hexagonal SiC (P6_3mc), interstitial Na at the (3,1) single Shockley stacking fault on the (0001) plane, 4H polytype, Zhdanov notation read towards the Si face, charge state +1; HSE06 on r²SCAN geometries (VASP) (remark: not checked against measurements; uncertain by about 0.005 eV from the potential step across the fault); segregation energy at the lowest site near the fault centre, negative if bound, from the lower-energy side of the polar fault: 0.007 eV
solid Ti(C11H19N2)3(C2H2N3) (C11H19N2 has SMILES CC(C)(C)c1cc(C(C)(C)C)[n-]n1, C2H2N3 has SMILES c1nc[n-]n1), crystalline molecular solid, P21/c symmetry, primitive-cell Z = 4; PBE0-D4//rev-vdW-DF2 (remark: the same calculation in rev-vdW-DF2 missed its lab check on differences between like compounds); electronic sublimation energy (no vibrational corrections): 152.6 kJ mol⁻¹; enthalpy of sublimation at 298 K, estimated as the static sublimation energy minus 2RT: 147.7 kJ mol⁻¹; D4 dispersion correction to the static sublimation energy: 173.6 kJ mol⁻¹
an extra Ag atom in amorphous La2O3, charge +1, mean over cells' lowest sites; r2SCAN (remark: this method missed its lab check; a learned potential made the glass); shortest Ag–X distance (X = any atom): 2.14 Å
ZnSe (F-43m) with In on 6.25% of the Zn sites (1.4×10²¹ cm⁻³), periodic array of neutral dopants, at the undoped r2SCAN lattice, no spin-orbit coupling; TASK on r²SCAN geometries (remark: not checked against measurements; its carriers are neither clearly free nor bound); dopant-induced VB edge shift (host-core reference): 0.010 eV; retained spectral weight at the valence band maximum (VBM): 97 %; atom-projected weight of In at the valence band edge E_V: 0.7 %; difference in valence band edge energy between spin channels (minority minus majority): 0.027 eV
β-Si3N4(0001) slab with 6.0 NH2 and 6.0 NH surface sites per nm², reaction N-SiH(NH2)(NMe2)* + NH3 → N-SiH(NH2)2* + HNMe2 (co-reactant's ligand exchange; following N-H* + SiH(NMe2)3 → N-SiH(NMe2)2* + HNMe2 and then N-SiH(NMe2)2* + NH3 → N-SiH(NH2)(NMe2)* + HNMe2; the grafted Si is bonded to one NH of the surface), slab area 1.50 nm² per cell; RPBE//r²SCAN+rVV10 (remark: not checked against measurements); E_ads before reaction (negative = bound): -0.06 eV; ΔE_rxn (separated reactants → separated products): -0.11 eV; energy of the separated products relative to the separated reactants for the best site identified: -0.08 eV; E(adsorbed products before desorption) − E(separated reactants): 0.02 eV; gaseous product desorption energy: -0.13 eV
surface reaction RhCl(CO)2_ads → Rh(CO)2_ads + Cl_ads on Rh(211) with 10.3 × 10¹⁴ cm⁻² of preadsorbed B, cell cross-section 1.07 nm^2; rev-vdW-DF2 (remark: this method missed its lab check on clean surfaces' barriers); transition-state energy referenced to the vapor-phase reactant: -3.72 eV
Mo at the Σ7 (321)[-111] symmetric tilt grain boundary in fcc Ir, 1.21 solute atoms per nm²; PBEsol (remark: the same calculation in r2SCAN missed its lab check; the solute's site lies off the boundary plane); E_seg at the most stable site (reference: most stable site in bulk Ir, negative = bound): -0.01 eV
the reaction CH2OH* → HCHO* + H* on N-terminated ε-TaN(10-11); r²SCAN+rVV10//rev-vdW-DF2 (remark: the same calculation in rev-vdW-DF2 missed its lab check); transition-state energy relative to the adsorbed reactant: 0.40 eV
wurtzite AlN, Sc substituting for Al neighboring an Al vacancy defect, charge 0, spin 3/2, about Cs symmetry, nucleus: Al with 4 N at 1.87 to 1.89 Å, 1.87 Å from the atom with the most spin, mean of 2 alike, the higher in isotropic coupling's size of 2 such; r²SCAN on HSE06 geometries (remark: the isotropic part lacks core polarization); ²⁷Al isotropic hyperfine coupling constant: -9.18 MHz; axial part b of the aluminum-27 hyperfine interaction (A∥ = A_iso + 2b): 0.28 MHz
unsupported 5-cation-layer HfO2 (010) slab cleaved from the monoclinic P21/c phase, uncovered surfaces; r²SCAN+rVV10 (remark: not checked against measurements); E_surf (mean of both faces): 1.79 J m-2; ΔE vs. bulk monoclinic (P21/c): 590.5 meV per cation; size of the vacuum-level shift from one face to the other: 0.00 eV
Si(100)-(2×1), with one F on each dimer atom, N atom (bonded to 2 C and Hf; N-C 1.45 Å, N-Hf 2.06 Å) of intact adsorbed HfCp(NMe2)3, coverage 0.85 per nm²; PBEsol ΔSCF on r²SCAN+rVV10 geometries (remark: its lab check passed, but had no case like this; partly dissociated, with a bond stretched by over 18%; at best metastable, as a reacted form is lower); N 1s core-level binding energy (CLBE, from the surface's pre-adsorption vacuum level, aligned to one measured peak): 403.64 eV
one H2O molecule on free-standing graphene with a four-atom hole (one C and its three neighbours), at the penetration transition state; RPBE-D3(0) on r²SCAN+rVV10 geometries (remark: the spin state depends on the k-mesh); net spin magnetisation: 0.91 μB
OH-terminated amorphous SiO2 (4.1 OH/nm²), reaction O-H* + O-ZnCl* → (O)2Zn* + HCl (later ligand exchange; following O-H* + ZnCl2 → O-ZnCl* + HCl; the grafted Zn is bonded to one O and one OH of the surface), periodic surface cell, 1.45 nm²; r²SCAN+rVV10 (remark: this method missed its lab check on barriers; a lower path may exist; may be largely strain; one patch of a glass that a learned potential made; the saddle may be that of another motion); activation energy barrier (E_a): 1.56 eV; ΔE‡_rev (adsorbed products): 0.20 eV; maximum uphill energy along the full pathway through desorption, from any state to any later one: 1.97 eV
a-GaZnO (Ga:Zn = 1:5), O atom (bonded to 4 Zn; 2.58 Å from the defect) at an O vacancy (charge +2; the missing O was bonded to 1 Ga and 3 Zn; nearest metals Zn at 2.2 Å, Zn at 2.4 Å, Zn at 2.8 Å, Ga at 2.9 Å and Ga at 3.1 Å); r2SCAN (remark: not checked against measurements; a learned potential made the glass; includes a lasting rearrangement of the glass; without the cell's charged background, about 0.2 eV higher per unit of positive charge; with the core hole its sign may differ); O 1s binding energy shift without final-state effects, relative to the O average in the defect-free film: 0.90 eV; O 1s binding energy shift in the initial-state approximation, relative to the same atom without the defect: 0.59 eV
interstitial molecular O2 in amorphous Ga2O3; HISS (remark: a learned potential made the glass; not checked against measurements; only 4 of 8 sites gave a value; it may sooner change its charge at most sites; a lower hop is often missed; one hop doesn't show how mobile it is; the sites that gave a value needn't be typical); spread (1σ) over sites adjacent to voids in the lowest barrier for an elementary O2 diffusion step at charge 0: 0.80 eV
hexagonal MoP (P-6m2), Na solute, Δμ_i ≤ 0 and vacancy E_f ≥ 0 as the only bounds on the rich limits, no limits from other compounds; RPBE on r²SCAN geometries (remark: not checked against measurements); Mo-rich equilibrium activation enthalpy of interstitial diffusion, with its most stable site as the zero of energy: 5.72 eV; P-rich equilibrium activation enthalpy of interstitial diffusion, with its most stable site as the zero of energy: 6.97 eV
a-GaZnO (Ga:Zn = 1:1), Ga atom (with a share of the trapped electrons; neighbours O at 1.87, 1.88 and 2.10 Å; nearest metal Zn at 2.62 Å; 1.49 Å from the defect) at an O vacancy (charge 0; the missing O was bonded to 1 Ga and 2 Zn; nearest metals Ga at 1.5 Å, Zn at 1.6 Å, Zn at 1.8 Å, Zn at 2.9 Å and Zn at 3.8 Å); HSE06 ΔSCF on r²SCAN geometries (remark: not checked against measurements; a learned potential made the glass); Ga 2p XPS binding energy shift vs. the mean over Ga atoms in the defect-free film: -0.31 eV
Al2O3 on Si(001), Al atom (bonded to 4 O at 1.75 to 1.79 Å; 3.2 Å from the defect's centre; 1.7 Å into the amorphous Al2O3 from the interface) at a Si dangling bond (backed by two Si and one O) with P in place of the Si (charge -1; spin moment 1 μB; 0.8 Å into the Si from the interface) in a stack; PBEsol ΔSCF on HSE06 geometries (remark: atoms' shifts narrowly missed their lab check; one small model of the interface; the mean of any spin-split line; includes a wider rearrangement of the stack; the frozen core made Al's shifts 12% off in test molecules); E_B(Al 2p, with defect) − E_B(Al 2p, same atom without defect): -0.48 eV
hafnon (HfSiO4), Co substituting for Hf, charge +1, spin 3, about C1 symmetry, nucleus: Co with 5 O at 1.93 to 2.13 Å, part of the defect and with the most spin; DD-PBE0 on HSE06 geometries (remark: a lower, rearranged state exists; the ground state is unsure); Voronoi spin population of the atom: 3.254 electrons
OH-terminated m-ZrO2(-111) (4.5 bridging OH nm⁻²), Si atom (bonded to O and 3 C) of intact adsorbed SiMe3(OEt), adsorbed at an areal density of 0.75/nm²; r²SCAN on r²SCAN+rVV10 geometries (remark: a bond of the surface opens); ground-state q_Bader(Si): 2.89 e; Bader charge of Si with the core hole (hole charge included): 2.13 e; Bader electrons gained by the adsorbate upon core-hole creation (overestimates the charge transfer): 0.11
cubic BN (F-43m), S substituting for N neighboring S substituting for N, charge 0, atom: S with 4 B at 1.73 to 1.79 Å, part of the defect; HSE06 ΔSCF on r²SCAN geometries (remark: such values missed their lab check, which had only other elements); S 2p core-level binding energy shift relative to substitutional S on the N site in charge state +1: -0.93 eV
AuAl2 (Fm-3m), Re on Al's site; PBEsol on r²SCAN geometries (remark: not checked against measurements; a moment differs between the k-meshes); solution energy of Re relative to bulk Re and bulk Al: 3.41 eV
cubic NiSi2 (Fm-3m), Ga substituting for Ni; r2SCAN (remark: not checked against measurements); solution energy of Ga relative to bulk Ga and bulk Ni: 3.74 eV
NH2/H-terminated GaN(10-10) (NH2 on every top Ga, H on every top N) with 4.1 NH2 nm⁻² exchanged for Cl, 0.99 nm^2 surface supercell; HSE06//r²SCAN+rVV10; change in the vacuum level from the unmodified surface, with potentials aligned deep in the slab: 0.78 eV
amorphous In-Ga-Zn oxide (In:Ga:Zn = 1:2:1), O atom (bonded to 1 In, 2 Ga and 1 Zn; 3.47 Å from the defect) at interstitial H (charge +1; as a hydroxyl; nearest metals Ga at 2.4 Å, Zn at 2.6 Å, Ga at 2.7 Å, Ga at 3.3 Å and In at 3.4 Å); r2SCAN (remark: not checked against measurements; a learned potential made the glass; without the cell's charged background, about 0.2 eV higher per unit of positive charge; with the core hole its sign may differ); O 1s binding energy shift without final-state effects, relative to the O average in the defect-free film: 0.42 eV; O 1s binding energy shift in the initial-state approximation, relative to the same atom without the defect: 0.14 eV
InGaZnO4 (P2/m), Al on Ga's site next to a vacancy of Ga, with its cations ordered, net spin 1 μB at charge 0 and 0 μB at charge -1; HSE06 + one-dimensional multiphonon theory (remark: one charge is never the lowest (negative U); the carrier changes its orbital on the way; from an extrapolated curve; other routes probably dominate; such values missed their lab check badly, and real capture can be far faster); σ_p (direct multiphonon, 300 K, q = -1): 4.1e-15 cm²; σ_p (direct multiphonon, 150 K, q = -1): 6.1e-15 cm²; σ_p (direct multiphonon, 450 K, q = -1): 3.1e-15 cm²; hole trapping coefficient at 300 K via direct multiphonon emission, trap charge state -1 prior to capture: 3.3e-08 cm³/s; activation energy of the hole capture cross section near 300 K for charge state -1: -0.02 eV
F diffusion along the Σ13 (431)[-111] symmetric tilt grain boundary in bcc Mo; PBEsol (remark: the same calculation in r2SCAN missed its lab check); solute segregation energy from the preferred site in bulk molybdenum (negative for binding): -2.28 eV
gas-phase oxidative addition WCp2 + HBr → WHCp2Br; ωB97M-V//ωB97X-D3(BJ) (remark: this method missed its lab check on transition metals' reaction enthalpies; strong spin-orbit coupling is left out); molar reaction enthalpy Δ_rH at T = 298 K: -232.1 kJ mol⁻¹; Gibbs free energy change for the reaction at 100 °C and 1 bar: -171.5 kJ mol⁻¹; Gibbs free energy change for the reaction at 200 °C and 1 bar: -155.3 kJ mol⁻¹; Gibbs free energy change for the reaction at 300 °C and 1 bar: -139.2 kJ mol⁻¹; Gibbs free energy change for the reaction at 400 °C and 1 bar: -123.1 kJ mol⁻¹
WC (P-6m2), Cr migration by the vacancy mechanism, on W's site, paired with a vacancy of W; r2SCAN (remark: not checked against measurements; activation energies built on it missed their lab check); E_m in the (001) plane: 3.69 eV; upper-bound activation energy for migration in three dimensions: 4.20 eV; highest transition-state energy among the impurity hops, referenced to the ground-state impurity–vacancy complex: 2.82 eV
lanthanum and hydrogen co-doped monoclinic HfO2 (P21/c) with cation-site and anion-site dopant fractions of 3.12% and 1.56% respectively, zero stress, one Hf31LaO63H special quasirandom structure (SQS); LDA (remark: not checked against measurements); shortest pseudocubic lattice parameter: 5.067 Å; intermediate edge length of the pseudocubic cell: 5.154 Å; max(a_pc, b_pc, c_pc): 5.222 Å
single Pd adatom at a close-packed step on vicinal Ag(100); transition-state theory on RPBE with r²SCAN+rVV10's prefactor (remark: the same calculation in r2SCAN+rVV10 missed its lab check on barriers; the prefactor is assumed, and may be tenfold off); exchange rate per path for step descent at 25 °C: 1.6e+06 s⁻¹; exchange rate per path for step descent at 100 °C: 2.9e+07 s⁻¹; exchange rate per path for step descent at 250 °C: 8e+08 s⁻¹; exchange rate per path for step descent at 400 °C: 5e+09 s⁻¹
polar Pca2₁ phase of Hf0.5Zr0.5O2 with 12.5 cat.% Y and F on 6.25% of anion sites, zero stress, one Hf14Zr14Y4O60F4 special quasirandom structure (SQS); r²SCAN+rVV10; effective coordination number (ECN) of O: 3.4; average bond length of O: 2.144 Å; effective coordination number (ECN) of F: 3.0; average bond length of F: 2.234 Å